First-principles data

We ran PET-OMat-S (machine-learned potential) on Ca4N2Se [Cmcm] and found that its VRH shear modulus G is 37.44 GPa, its Hill Young's modulus EH is 93.60 GPa, its VRH Poisson's ratio is 0.250, its speed of sound (longitudinal, polycrystalline) is 5.964 km s⁻¹, its speed of sound (shear waves, polycrystal) is 3.443 km s⁻¹ and its ΘD (elastic) is 418.7 K.